RPBE run on WAl2 (I4_1/amd), under 4 GPa pressure finished: density of electronic states g(E) within roughly 0.4 eV on either side of the Fermi level = 0.704 states/eV per atom
r2SCAN run on Hf5GaSn3 (P63/mcm) finished: density of electronic states g(E) within roughly 0.4 eV on either side of the Fermi level = 0.507 states/eV per atom
PBEsol run on HfNb5CN5 (P3m1), at 4 GPa finished: density of electronic states g(E) within roughly 0.4 eV on either side of the Fermi level = 0.401 states/eV per atom
PBE+D3(BJ) run on BiVSe2Te2 (P2/m) finished: density of electronic states g(E) within roughly 0.4 eV on either side of the Fermi level = 0.559 states/eV per atom, largest atomic spin magnetic moment = 1.135 μB
r²SCAN+SOC run on Al4ZrC4 (P-3m1), uniaxial [1-100] strain of +2% finished: density of electronic states g(E) within roughly 0.4 eV on either side of the Fermi level = 0.103 states/eV per atom
PBE run on iron monoantimonide (P6_3/mmc), ↑↓↑↓ spin stacking of (0001) planes finished: density of electronic states g(E) within roughly 0.4 eV on either side of the Fermi level = 1.359 states/eV per atom, largest atomic spin magnetic moment = 0.001 μB, ΔE relative to the FM-initialized calculation = 142.3 meV per Fe atom
r2SCAN run on WGeSi (Ibam), -1.2% uniaxial strain along [010] finished: density of electronic states g(E) within roughly 0.4 eV on either side of the Fermi level = 0.157 states/eV per atom, strain energy per atom = 2.912 meV atom⁻¹, tension-positive uniaxial stress = -5.366 GPa
LDA run on Ag2CuSn (P3m1), at 6 GPa (remark: doubtful) finished: density of electronic states g(E) within roughly 0.4 eV on either side of the Fermi level = 0.307 states/eV per atom
LDA (VWN) run on C14 HfFe2, under 10 GPa pressure finished: density of electronic states g(E) within roughly 0.4 eV on either side of the Fermi level = 1.190 states/eV per atom, spin polarization around the Fermi energy = -10.03 %, largest atomic spin magnetic moment = 1.298 μB
PBE run on Hf3Ti4N7 (R-3m), +0.8% biaxial strain in the (0001) plane finished: density of electronic states g(E) within roughly 0.4 eV on either side of the Fermi level = 0.389 states/eV per atom, strain energy per atom = 1.883 meV atom⁻¹, average in-plane stress (tensile positive) = 3.772 GPa
PBE run on La3TiAl2O9 (P4/mmm), (001) plane strained biaxially by +1% finished: density of electronic states g(E) within roughly 0.4 eV on either side of the Fermi level = 0.166 states/eV per atom, spin polarization around the Fermi energy = 39.64 %, largest atomic spin magnetic moment = 0.611 μB
PBEsol run on Ta2NbN3 (P-62m) finished: density of electronic states g(E) within roughly 0.4 eV on either side of the Fermi level = 0.111 states/eV per atom